Calculated properties

According to r²SCAN, Hg₂TiSe₂S₂ (Fmm2, no. 42) (remark: without LO-TO splitting) has a top optical phonon of 407 cm⁻¹.
According to PBEsol, Sr₂ScAuO₆ (Fm3̄m, no. 225) (in the Ba₂ScAuO₆ lattice) (remark: without LO-TO splitting) has a top optical phonon of 726 cm⁻¹.
According to PBEsol, CoGe (Pnma, no. 62) (-3% biaxial strain in (010), no Poisson relaxation) (remark: without LO-TO splitting) has a top optical phonon of 346 cm⁻¹.
At the PBEsol level, FeAsO₄ (I4₁md, no. 109) (remark: without LO-TO splitting) shows a top optical phonon of 786 cm⁻¹.
At the PET-OMat-S (machine-learned potential) level, CuScGeS4 (I-4) (remark: without LO-TO splitting) shows a top optical phonon of 356 cm⁻¹.
According to PBEsol, Mg₆AlSn (P4/mmm, no. 123) (remark: without LO-TO splitting) has a top optical phonon of 259 cm⁻¹.
According to HSE06, NiAuBi₃ (P2₁/m, no. 11) (remark: without LO-TO splitting) has a top optical phonon of 203 cm⁻¹.
According to r²SCAN, CdHfN₂ (R3̄m, no. 166) (remark: without LO-TO splitting) has a top optical phonon of 614 cm⁻¹.
According to PET-OMat-S (machine-learned potential), Y₃IrZn₂Al₃ (P6̄2m, no. 189) (remark: without LO-TO splitting) has a top optical phonon of 305 cm⁻¹.
At the PET-OMAD-S (machine-learned potential) level, ZnPt₂Si₂ (C2/m, no. 12) (remark: without LO-TO splitting) shows a top optical phonon of 442 cm⁻¹.
At the PBEsol level, ordered Mg₀.₂Zn₀.₈S₀.₆Se₀.₄ (R3m, no. 160) (under uniaxial strain of +3.6% in the [11̄00] direction, other dimensions fixed) (remark: without LO-TO splitting) shows a top optical phonon of 363 cm⁻¹.
According to MACE-MPA-0 (machine-learned potential), CsMgN₃O₆ (R3, no. 146) (remark: without LO-TO splitting) has a top optical phonon of 1404 cm⁻¹.